Calculated properties

## EtSH adsorbed on bare Si(111), with adatoms and rest atoms (2×2), molecularly adsorbed at 0.65 per nm²
r2SCAN+rVV10 results
remark: at best metastable, as a reacted form is lower in r2SCAN+rVV10
adsorbate charge state from Bader charge analysis (net charge, electron gain negative): 0.12 e
vacuum level shift ΔE_vac due to adsorption: -0.94 eV

## Pt(PF₃) adsorbed on Si-terminated PtSi(011) (axes b < a < c) carrying 10.1 preadsorbed Si per nm², slab area 1.58 × 10⁻¹⁴ cm² per cell
rev-vdW-DF2 results
sum of net atomic Bader charges over the adsorbate: -0.95 e
change in work function due to adsorption: 0.18 eV
top harmonic vibrational frequency of the adsorbed species: 824 1/cm

## SiH₃Cl on Si-terminated CoSi₂(111) with 3.4 acac nm⁻² preadsorbed, 1.49 nm² cell, acac: acetylacetonate
rev-vdW-DF2 results
remark: the layer has a lower arrangement that the search missed
sum of net atomic Bader charges over the adsorbate: -0.01 e
change in work function due to adsorption: 0.38 eV
top harmonic vibrational frequency of the adsorbed species: 2221 1/cm

## Rh(EtCp)(cod) adsorbed on Rh(111) precovered with 5.7 CO per nm², 1.57 nm² cell, cod: 1,5-cyclooctadiene
rev-vdW-DF2 results
sum of net atomic Bader charges over the adsorbate: 0.54 e
change in work function due to adsorption: -2.01 eV
top harmonic vibrational frequency of the adsorbed species: 3132 1/cm

## atomic I adsorbed on Ru/Si-terminated CsCl-type RuSi(110) precovered with 5.1 I per nm², slab area 0.97 × 10⁻¹⁴ cm² per cell
rev-vdW-DF2 results
sum of net atomic Bader charges over the adsorbate: -0.22 e
change in work function due to adsorption: 0.12 eV
top harmonic vibrational frequency of the adsorbed species: 125 1/cm

## CH₃CH₂O on CH₃-precovered Ru(0001) (5.9 CH₃/nm²), slab area 1.02 × 10⁻¹⁴ cm² per cell
rev-vdW-DF2 results
sum of net atomic Bader charges over the adsorbate: -0.50 e
change in work function due to adsorption: 0.03 eV
top harmonic vibrational frequency of the adsorbed species: 3017 1/cm

## OH on the bare IrO₂(110) surface, molecularly adsorbed at 0.83 per nm²
r2SCAN+rVV10 results
remark: the program warned about an electronic state; the thin slab distorts
adsorbate charge state from Bader charge analysis (net charge, electron gain negative): -0.40 e
adsorbate-induced work function change: 0.24 eV
absolute Hirshfeld spin moment of the adsorbate: 0.00 Bohr magnetons

## IrCl3 adsorbed on Si-terminated IrSi(011) (axes b < a < c) precovered with 19.1 Ir per nm², 1.57 nm² cell
rev-vdW-DF2 results
remark: the surface itself rearranges; an adsorbed state may be short-lived; it may split as it lands
sum of net atomic Bader charges over the adsorbate: -0.70 e
change in work function due to adsorption: 0.01 eV
top harmonic vibrational frequency of the adsorbed species: 273 1/cm

## Ir(CH₃C(O)CHC(CH₂)O) surface species on the (100) facet of Ir
rev-vdW-DF2 results
sum of net atomic Bader charges over the adsorbate: -0.45 e
ΔWF on adsorption, 1.19 nm² per adsorbate: -1.07 eV
top harmonic vibrational frequency of the adsorbed species: 3081 1/cm

## MoCp2Cl2 adsorbed on Mo(110) precovered with 24.0 B per nm², 1.75 nm² cell
rev-vdW-DF2 results
remark: the search may have missed a lower arrangement of the layer
sum of net atomic Bader charges over the adsorbate: 0.11 e
change in work function due to adsorption: -0.97 eV
top harmonic vibrational frequency of the adsorbed species: 3175 1/cm

## HBr adsorbed on fluorinated monoclinic ZrO2(001), with 7.5 bridging F per nm², coverage 0.93 per nm², intact
r2SCAN+rVV10 results
remark: at best metastable, as a reacted form is lower in r2SCAN+rVV10
adsorbate charge state from Bader charge analysis (net charge, electron gain negative): 0.06 e
vacuum level shift ΔE_vac due to adsorption: -0.34 eV

## atomic H on mixed-terminated (Ni/Si) NiSi(111) precovered with 8.6 CO species per nm², slab area 1.16 × 10⁻¹⁴ cm² per cell
rev-vdW-DF2 results
remark: the surface itself rearranges
sum of net atomic Bader charges over the adsorbate: -0.63 e
change in work function due to adsorption: 0.06 eV
top harmonic vibrational frequency of the adsorbed species: 2043 1/cm

## Si(CH₃)₂(CHCH₂) adsorbed on Al/Cu-terminated η2-CuAl (001) (b < c < a axis convention)
rev-vdW-DF2 results
sum of net atomic Bader charges over the adsorbate: -1.70 e
ΔWF on adsorption, 1.23 nm² per adsorbate: 0.14 eV
top harmonic vibrational frequency of the adsorbed species: 3008 1/cm

## cyclo[CCHCHCHCH] adsorbed on Si-terminated NiSi2(111) precovered with 15.6 Si per nm², slab area 1.15 × 10⁻¹⁴ cm² per cell
rev-vdW-DF2 results
remark: the surface itself rearranges; the layer rearranges into a lower form than its reference
sum of net atomic Bader charges over the adsorbate: -1.23 e
change in work function due to adsorption: -0.63 eV
top harmonic vibrational frequency of the adsorbed species: 3131 1/cm

## trimethylgallium adsorbed on clean NiO(100), molecularly adsorbed at 0.73 per nm²
r2SCAN+rVV10 results
remark: no Hubbard U
adsorbate charge state from Bader charge analysis (net charge, electron gain negative): 0.02 e
vacuum level shift ΔE_vac due to adsorption: 0.02 eV
absolute Hirshfeld spin moment of the adsorbate: 0.06 Bohr magnetons

## dicobalt hexacarbonyl tert-butylacetylene adsorbed on bare GaN(10-10), molecularly adsorbed at 0.55 per nm²
r2SCAN+rVV10 results
remark: at best metastable, as a reacted form is lower in r2SCAN+rVV10
adsorbate charge state from Bader charge analysis (net charge, electron gain negative): -0.38 e
vacuum level shift ΔE_vac due to adsorption: -0.21 eV

## RuO₄ on the rutile SnO₂(110) facet, hydroxylated with 4.7 terminal and 4.7 bridging OH per nm², molecularly adsorbed at 0.78 per nm²
r2SCAN+rVV10 results
adsorbate charge state from Bader charge analysis (net charge, electron gain negative): -0.04 e
vacuum level shift ΔE_vac due to adsorption: 0.07 eV

## O₂(ads) on bare β-phase Si₃N₄(101̄0), molecularly adsorbed at 0.76 per nm²
r2SCAN+rVV10 results
remark: a bond of the surface opens
adsorbate charge state from Bader charge analysis (net charge, electron gain negative): -1.66 e
vacuum level shift ΔE_vac due to adsorption: -0.05 eV
absolute Hirshfeld spin moment of the adsorbate: 0.00 Bohr magnetons

## TaH2Cp2 adsorbed on N-terminated ε-TaN(10-11)
rev-vdW-DF2 results
remark: an adsorbate's ring lies on the surface, and has nearly left its metal
sum of net atomic Bader charges over the adsorbate: -0.72 e
ΔWF on adsorption, 1.96 nm² per adsorbate: -0.63 eV
top harmonic vibrational frequency of the adsorbed species: 3163 1/cm

## SiH₂Cl/RhSi(011) (MnP-type, b < a < c setting, Si-terminated) with 20.2 Rh/nm² preadsorbed, slab area 1.58 × 10⁻¹⁴ cm² per cell
rev-vdW-DF2 results
remark: a bond is so stretched that an adsorbate may be little more than its pieces; an adsorbed state may be short-lived
sum of net atomic Bader charges over the adsorbate: 0.53 e
change in work function due to adsorption: 0.11 eV
top harmonic vibrational frequency of the adsorbed species: 1790 1/cm

## ZrCl₄ on the Cu(100) surface with a c(2×2) layer of Cl adatoms at fourfold hollow sites, 0.5 ML, molecularly adsorbed at 0.99 per nm²
r2SCAN+rVV10 results
adsorbate charge state from Bader charge analysis (net charge, electron gain negative): 0.00 e
adsorbate-induced work function change: 0.23 eV

## CH₂CH(CH₂)NH₂/NiAl(100) (Al-terminated)
rev-vdW-DF2 results
sum of net atomic Bader charges over the adsorbate: -1.54 e
ΔWF on adsorption, 1.0 nm² per adsorbate: -0.60 eV
top harmonic vibrational frequency of the adsorbed species: 3336 1/cm

## Si2H6 adsorbed on hydroxylated β-Ga2O3(010), with 5.8 terminal OH and 5.8 bridging OH per nm², coverage 0.73 per nm², intact
r2SCAN+rVV10 results
remark: some Bader basins are ill defined
adsorbate charge state from Bader charge analysis (net charge, electron gain negative): 0.03 e

## CF₂ on the AlN(0001) surface with 3/4 ML OH and 1/4 ML H₂O on the top Al atoms, molecularly adsorbed at 1.00 per nm²
r2SCAN+rVV10 results
remark: the slab has an unscreened polarization field; the surface is metastable, as it has a lower form; at best metastable, as a reacted form is lower in r2SCAN+rVV10
adsorbate charge state from Bader charge analysis (net charge, electron gain negative): -0.06 e
vacuum level shift ΔE_vac due to adsorption: 0.15 eV